{"formula": "Nb3Ir4Ge4", "sg": "Immm", "xc": "AM05", "remark": "doubtful: it includes the strain energy of another functional's geometry", "formation energy per atom [eV per atom]": -0.4}